{"formula": "Ca2Pt3Si", "sg": "P63/mmc", "xc": "DFT-r2SCAN", "mean atoms-in-molecules (AIM) charge on Ca [e]": 1.37, "mean atoms-in-molecules (AIM) charge on Pt [e]": -1.07, "mean atoms-in-molecules (AIM) charge on Si [e]": 0.47}
{"formula": "MgZr₂TiC (magnesium zirconium titanium carbide)", "sg": "P4/mmm", "xc": "DFT-r2SCAN", "Fermi-level DOS projected onto Zr 4d orbitals (per eV per Zr atom)": 0.32, "Fermi-level DOS projected onto Ti 3d orbitals (per eV per Ti atom)": 0.67, "Fermi-level DOS projected onto C 2p orbitals (per eV per C atom)": 0.035}